{"formula": "CuZn4O5", "sg": "R3m", "xc": "PBE", "net magnetization [μB per atom]": 0.0}
{"formula": "antiperovskite SnCo3C", "xc": "r²SCAN", "net magnetization [μB per atom]": 0.6}